tetragonal Heusler FeRh2Sb / DFT (r2SCAN) / states at the Fermi level 0.49 per eV per atom
MgV8O20 (Pm) / r2SCAN+U+rVV10 / states at the Fermi level 0.15 per eV per atom
HfMg2Pd3 (Cmmm, orthorhombic) / DFT (r2SCAN) / states at the Fermi level 0.44 per eV per atom
Au2Ga2ScSr (P-3m1, trigonal) / DFT (r2SCAN) / states at the Fermi level 0.43 per eV per atom
La2Pd2Sn (Immm, orthorhombic) / DFT (r2SCAN) / states at the Fermi level 0.30 per eV per atom
Hf2CoIr (P4/mmm) / DFT (r2SCAN) / states at the Fermi level 0.48 per eV per atom
Ag2InLa2 (Cmmm, orthorhombic) / DFT (r2SCAN) / states at the Fermi level 0.77 per eV per atom
La4AgGa (P4/mcc) / DFT (r2SCAN) / states at the Fermi level 1.12 per eV per atom